Calculated properties

- AgTiZr2 (space group No. 123): DFT (r2SCAN) (remark: metallic, and in good metals electrons carry most of the heat) bulk over shear modulus 2.26, longitudinal sound speed 4.93 km/s, transverse sound speed 2.60 km/s, mean sound speed 2.91 km/s, Debye temperature 318 K, minimum lattice thermal conductivity 0.76 W/(m K)
- LaFe2Ge2 (space group I4/mmm): DFT (r2SCAN) states at the Fermi level per eV per atom of its element (La 5d) 0.39, states at the Fermi level per eV per atom of its element (La 4f) 0.082, states at the Fermi level per eV per atom of its element (Fe 3d) 0.87, states at the Fermi level per eV per atom of its element (Ge 4s) 0.017, states at the Fermi level per eV per atom of its element (Ge 4p) 0.18
- C7H7ClCuNO (space group No. 14): r2SCAN+rVV10 mean electron effective mass 13.00 electron masses
- Ba6I3PTe2 (space group No. 12): r2SCAN+rVV10 field gradient Vzz (P) 0.77 ×10²¹ V/m², field gradient's asymmetry (P) 0.22, field gradient Vzz (Te) 2.32 ×10²¹ V/m², field gradient's asymmetry (Te) 0.06